| Crystal | Space group | Case | Method | Remark | Result |
|---|---|---|---|---|---|
| La₂Co₃RuGe₄ | P4̄m2, tetragonal | - | SCAN | doubtful: it includes the strain energy of another functional's geometry | formation energy per atom -0.66 eV atom⁻¹ |
| β-aluminum titanate | Cmcm, orthorhombic | uniaxial [001] strain of +2% | DFT (PBEsol) | - | hole eff. mass (directional harmonic avg.) 1.068 mₑ; strain energy 2.636 meV/atom; σ_uniaxial (tensile > 0) 4.236 GPa |